Calculated properties

Q: What does r²SCAN+rVV10 give for m-phase Hf0.5Zr0.5O2 (P21/c) with a cerium content of 6.25% of all cations (on a (001) polar-phase template at 0% epitaxial strain, in its own energetically favored orientation, one Hf15Zr15Ce2O64 quasirandom configuration)?
A: The mean Ce charge state from Bader partitioning, positive for electron loss is 2.41 e, the mean Hf charge state from Bader partitioning, positive for electron loss is 2.72 e, the mean Zr charge state from Bader partitioning, positive for electron loss is 2.68 e and the mean O charge state from Bader partitioning, positive for electron loss is -1.34 e.